DFT results

When Nb(CH$_{3}$)$_{3}$Cl$_{2}$_ads → Nb(CH$_{3}$)$_{3}$Cl_ads + Cl_ads on silicon-terminated NbSi$_{2}$(10$\bar{1}$2) is calculated with harmonic transition-state theory on rev-vdW-DF2 (remark: this method missed its lab check on barriers; the barrier may be too low, as DFT didn't follow the whole path), the log10 of the forward rate constant in s⁻¹ at 200 °C is 10.9, the log10 of the forward rate constant in s⁻¹ at 300 °C is 11.4, the log10 of the forward rate constant in s⁻¹ at 400 °C is 11.7, the 300 °C reverse rate constant per site at unit coverages, log10(k/s⁻¹) is 4.6 and the log10 of the reaction probability per incident gas molecule at 300 °C is 0.0.